Computed values

We ran HSE06 hybrid DFT on a Si dangling bond (backed by two Si and one Ge, a model of the Pb1 centre) near the interface of SiO2 on Si0.5Ge0.5(001) strained to Si (1.0 Å into the Si0.5Ge0.5 from interface 1, total charge +1, reaction: Si-H + H in a bond of the channel → bare Si + H2) (remark: one path at one site in one model; the reactants have a lower arrangement; this method missed its lab check) and found that its energy of the reaction's starting state measured from an isolated uncharged dangling bond, H<sub>2</sub> in vacuum and a hole at the Si<sub>0.5</sub>Ge<sub>0.5</sub> valence-band top is 0.36 eV.

We ran HSE06 hybrid DFT on Si dangling bond back-bonded to one Ge, one O and one Si near the interface of HfO<sub>2</sub>/SiO<sub>2</sub> on Si<sub>0.5</sub>Ge<sub>0.5</sub>(001) pseudomorphically strained to Si (0.4 Å into the Si0.5Ge0.5 from interface 4, the lower (001) face of Si0.5Ge0.5 against SiO2, total charge +1, reaction: Si-H + H on an anion → bare Si + H2) (remark: one path at one site in one model; the reactants have a lower arrangement; this method missed its lab check) and found that its energy of the reaction's starting state measured from an isolated uncharged dangling bond, H<sub>2</sub> in vacuum and a hole at the Si<sub>0.5</sub>Ge<sub>0.5</sub> valence-band top is -0.19 eV.